Calculated properties

At the DFT (r2SCAN) level, the (110) surface of Ag3Sn2Si3P6 (I-43m) shows an ionization energy of 5.18 eV.